First-principles data

GGA-PBE predicts that Cd1 O6 Zn5 (Cm) (+1% strain applied along the [100] axis) has a hole mass (harmonic mean over directions) of 0.297 m_e, an energy relative to the unstrained cell of 0.368 meV/atom and a uniaxial stress, positive in tension of 1.020 GPa. optB88-vdW gives Bi1 Ca1 F1 Mg1 (P4/nmm) a hole mass (harmonic mean over directions) of 0.384 m_e. GGA-PBEsol predicts that ordered MgS0.75Te0.25 (Pm) (+0.75% strain applied along the [010] axis) (remark: doubtful) has a hole mass (harmonic mean over directions) of 0.687 m_e. PBE+D3 gives Cd5PbS6 (Cm) (remark: doubtful) a hole mass (harmonic mean over directions) of 1.510 m_e. PBEsol+D3(BJ) predicts that LiCuO (I4/mmm) has a hole mass (harmonic mean over directions) of 2.560 m_e. PW91 predicts that Ba3 O9 Ti2 Zr1 (Pmm2) (pressure: 5 GPa) (remark: doubtful) has a hole mass (harmonic mean over directions) of 1.211 m_e. r²SCAN+rVV10 gives Ga3 S2 Se1 (C2/m) a hole mass (harmonic mean over directions) of 0.363 m_e. WC predicts that thortveitite-type Mg2As2O7 (C2/m) (+2% strain applied along the [100] axis) (remark: doubtful) has a hole mass (harmonic mean over directions) of 2.463 m_e. GGA-PBE predicts that w-BN (P63mc) (+1.5% biaxial strain in the (0001) plane) has a hole mass (harmonic mean over directions) of 0.704 m_e, an energy relative to the unstrained cell of 8.286 meV/atom and a mean in-plane stress, positive in tension of 14.57 GPa. GGA-PBEsol predicts that ordered CdIn0.5Al1.5O4 (Cm) (+4.5% (001) biaxial strain, out-of-plane dimension fixed) (remark: doubtful) has a hole mass (harmonic mean over directions) of 2.439 m_e. PBEsol+D3(BJ) gives Al1 B1 P1 Sb1 (R3m) a hole mass (harmonic mean over directions) of 0.255 m_e. GLLB-SC predicts that Ge2 Sc2 Te5 (P-3m1) has a hole mass (harmonic mean over directions) of 0.467 m_e. GGA-PBE gives ScBN2 (Cm) (+2% biaxial strain in the (001) plane, other dimensions held) (remark: doubtful) a hole mass (harmonic mean over directions) of 0.919 m_e. GLLB-SC predicts that HfZr2TiO8 (Pm) has a hole mass (harmonic mean over directions) of 4.077 m_e. rev-vdW-DF2 predicts that SnGeSe2 (Pmc21) (+1% uniaxial strain along [100]) has a hole mass (harmonic mean over directions) of 0.362 m_e, an energy relative to the unstrained cell of 0.364 meV/atom and a uniaxial stress, positive in tension of 0.471 GPa. PW91 predicts that Cu2 K1 Nb1 Se4 (Ama2) (pressure: 2 GPa) (remark: doubtful) has a hole mass (harmonic mean over directions) of 0.973 m_e. PBE+D3(BJ) predicts that ordered WSe1.25Te0.75 (Cm) (+2.4% (100) biaxial strain, out-of-plane dimension fixed) has a hole mass (harmonic mean over directions) of 0.894 m_e, an energy relative to the unstrained cell of 14.85 meV/atom and a mean in-plane stress, positive in tension of 4.445 GPa. LDA predicts that Hg1 Pb1 S2 (P3m1) has a hole mass (harmonic mean over directions) of 0.565 m_e. PBE+D3(BJ) gives S3 Sb2 (C2/m) (-4.5% strain applied along the [100] axis) (remark: doubtful) a hole mass (harmonic mean over directions) of 0.305 m_e. GGA-PBEsol predicts that Mo1 O8 Ta1 V1 (Cm) (-4.5% (100) biaxial strain, out-of-plane dimension fixed) has a hole mass (harmonic mean over directions) of 2.043 m_e, an energy relative to the unstrained cell of 70.96 meV/atom and a mean in-plane stress, positive in tension of -20.82 GPa. GGA-PBE predicts that Lu1 O3 Sc1 (P2/m) has a hole mass (harmonic mean over directions) of 0.819 m_e. GGA-PBEsol gives Ge1 O4 Ti1 (P-421m) a hole mass (harmonic mean over directions) of 1.616 m_e. r²SCAN gives Al2 B3 Sb5 (C2) a hole mass (harmonic mean over directions) of 0.182 m_e. GGA-PBE gives ordered Ge0.375Si0.625 (Amm2) (-1% equibiaxial strain in (100)) a hole mass (harmonic mean over directions) of 0.172 m_e, an energy relative to the unstrained cell of 2.474 meV/atom and a mean in-plane stress, positive in tension of -1.854 GPa. GGA-PBEsol predicts that Ca1 O6 Pb1 Zr2 (Pmm2) (remark: doubtful) has a hole mass (harmonic mean over directions) of 2.304 m_e. GGA-PBE gives ordered NaTa0.5Nb0.5O3 (P4/m) (remark: doubtful) a hole mass (harmonic mean over directions) of 1.762 m_e. LDA gives ordered Ge1.5Si1.5N4 (C2) (-1.2% strain applied along the [001] axis) (remark: doubtful) a hole mass (harmonic mean over directions) of 1.323 m_e. GGA-PBEsol predicts that Ge1 Hf1 O4 (P-421m) has a hole mass (harmonic mean over directions) of 1.921 m_e, a shear modulus (Hill average) of 114.6 GPa, a Young's modulus (Hill average) of 294.2 GPa, an elastic constant C11 of 289.7 GPa and an elastic constant C12 of 187.1 GPa. r²SCAN+D3(BJ) predicts that Br1 F3 (Cmc21) (+2% strain applied along the [001] axis) has a hole mass (harmonic mean over directions) of 1.850 m_e, an energy relative to the unstrained cell of 0.374 meV/atom and a uniaxial stress, positive in tension of 0.482 GPa. r²SCAN predicts that Al2 O8 Sn1 Zn3 (Cm) (remark: doubtful) has a hole mass (harmonic mean over directions) of 2.009 m_e. PW91 gives Bi3 Ca2 Mg4 Sb1 (Cm) a hole mass (harmonic mean over directions) of 0.129 m_e. r²SCAN predicts that α-CuAlCl4 (+4.5% [001]/[110] shear strain) has a hole mass (harmonic mean over directions) of 2.819 m_e.